First-principles data

## La3SiPI2 (P21/m, monoclinic)
r2SCAN+rVV10 results
cell volume per atom: 35 Å3/atom

## In13Ga14Sn2P27 (Pm, monoclinic)
r2SCANh results
cell volume per atom: 23 Å3/atom

## Sc2Fe3Co (P63/mmc)
r2SCAN results
cell volume per atom: 15 Å3/atom

## V2Mo2O11 (P21/m)
r2SCAN+rVV10 results
cell volume per atom: 12 Å3/atom

## Fe8TiO14 (R3)
r2SCAN+U results
cell volume per atom: 10 Å3/atom

## Mg3NiO4 (Pm-3m, cubic)
r2SCAN+U+rVV10 results
cell volume per atom: 9 Å3/atom

## Hf3Ga2B4 (P-6m2, hexagonal)
r2SCAN results
cell volume per atom: 13 Å3/atom

## MnHf2O5 (Cmcm)
HSE06 results
cell volume per atom: 14 Å3/atom